gas-phase oxidative addition NbHCp2 + SiH2Cl2 → NbH(SiH2Cl)Cp2Cl
functional: PBE0-D3(BJ) on a saddle from the learned potential OrbMol-v2
remark: not checked against measurements; DFT didn't confirm this saddle
relative electronic energy of the TS, triplet path, referenced to infinitely separated reactants: 119.7 kJ/mol

reaction Zr(Cp)* + H* → Zr* + CpH* on Al-terminated D023-ZrAl3(110)
functional: optB88-vdW//rev-vdW-DF2
remark: the same calculation in rev-vdW-DF2 missed its lab check; a lower minimum lies just before the saddle; only an estimate, as no saddle converged
activation barrier with respect to the separately adsorbed reactants: 3.52 eV

CH3CH2I* → CH2CH2I* + H* on EtCp-precovered Mo(110) (2.3 EtCp/nm²), simulation cell of 1.75 nm² in the surface plane
functional: RPBE//rev-vdW-DF2
remark: the path may rise further; any barrier to entering the layer is left out; only an estimate, as no saddle converged; a reactant or product has no intact minimum; further bonds break past the saddle
transition-state level on the energy profile, with the gas-phase reactant as zero: 1.06 eV

clean InAs(111)B(2×2) slab, reaction P2(g) → P2* (adsorption of a growth species), 1.92 nm² slab cell
functional: HSE06-D3(BJ)//r2SCAN+rVV10
remark: not checked against measurements; a bond of the slab itself opens
reaction energy for adsorption (negative if exothermic): -1.08 eV

BaZrO3 perovskite with 2 Sc on Zr sites and 1 oxygen vacancy per 8 f.u., lowest-energy ordering found, zero-stress cell, space group P4/mmm, pseudocubic lattice parameters a ≤ b ≤ c, single domain at 0 K under fixed strain
functional: r2SCAN+rVV10 with PBEsol's Born charges and ε∞
remark: not checked against measurements; functionals disagree on whether it's polar; its symmetry isn't settled
differential permittivity along c averaged over fields from −1 to +1 MV/cm: 42.8
polarization change ΔP along c under an applied field of 1 MV/cm: 3.70 μC cm⁻²
stored energy density U under an electric field of 1 MV/cm along c: 1.84 J/cm³

a-InGaO (In:Ga = 1:2), O atom (of a hydroxyl; neighbours Ga at 1.97 Å (which has 5 O), Ga at 1.99 Å (6 O); H at 0.970 Å; 0.97 Å from the defect) at interstitial H (charge +1; as a hydroxyl; nearest metals Ga at 2.5 Å, Ga at 2.5 Å, Ga at 2.7 Å, Ga at 3.3 Å and Ga at 3.5 Å)
functional: LAK with a full core hole on r2SCAN geometries
remark: such values missed their lab check; a learned potential made the glass
ΔE_onset (O K-edge XAS, relative to the same atom without the defect): 1.20 eV
ΔE_centroid (O K-edge XAS, relative to the same atom without the defect): 0.71 eV

third transition state in the aqueous cleavage of the Si-O bond of Si(OSiH3)2(OH)-OSiH3 (a cluster model of SiO2) by HF with HCl, 3 further explicit waters, etchant at 1 mol/L, its parts already together, associative path; at this point: H transfer
functional: ωB97M-V/SMD//B3LYP-D4
WBI(Si–O_leaving): 0.46

threefold-coordinated Ge with two Si and one Ge neighbours and an unpaired dangling bond, near SiO2 on relaxed Si0.5Ge0.5(001), 1.4 Å into the Si0.5Ge0.5 from interface 1, total charge 0, reaction: Ge• + H2O → Ge-OH + H
functional: DFT-r2SCAN
remark: one path at one site in one model; the released atom ends up bonded, not free; more than one step, with one saddle converged; only H's modes are counted; not checked against measurements
zero-point energy contribution to the forward reaction barrier for hydrogen (¹H): -0.229 eV
zero-point energy of the transition state minus that of the reactant state, with deuterium: -0.162 eV
change in reverse barrier height due to zero-point energy, H case: -0.103 eV
zero-point contribution to the barrier of the back reaction with deuterium: -0.073 eV
change in reaction energy due to zero-point energy, for hydrogen: -0.125 eV
reaction-energy shift from zero-point motion for ²H: -0.089 eV

orthorhombic TiSi [Pnma], free-standing 0.82 nm diameter [001] nanowire, modeled as a periodic Ti9Si9 cell of 18 atoms
functional: RPBE on rescaled r2SCAN geometries
minimum local magnetic moment (negative if antiparallel to the largest): -0.16 Bohr magnetons
net magnetic moment per 18-atom cell (sum of atomic moments): 0.34 Bohr magnetons

cubic NbC [Fm-3m], under [100] uniaxial tensile stress
functional: DFT-PBEsol
remark: the same calculation in r2SCAN missed its lab check; in r2SCAN an instability sets in before the peak
ideal strength in tension (first peak of the true stress vs. strain curve): 43.1 GPa

wurtzite AlN co-doped with Mg (16.7% of cation sites) and Zr (16.7% of cation sites), (0001) film, +3% biaxial strain, Al32Mg8Zr8N48 SQS cell, homogeneous polarization switching via the h-BN-like structure
functional: DFT-r2SCAN
remark: the same calculation in r2SCAN+rVV10 missed its lab check; real films switch at far lower fields
Ec (intrinsic, max. path slope, forward): 12.5 MV/cm
Ec,int from the path's maximum slope, backward direction: 11.7 MV/cm

perovskite-type KTaO3, (111) film at +2% biaxial strain, monoclinic Cm, pseudocubic axes named in order a ≤ b ≤ c
functional: DFT-PBEsol
remark: not checked against measurements
a-axis length: 4.020 Å
lattice parameter b: 4.020 Å
cell length c: 4.026 Å
formula-unit volume: 65.01 Å³
average inter-octahedral bond angle at the shared anions: 176.0 degrees
maximum absolute deviation of the lattice angles α, β, γ from 90°: 1.3 degrees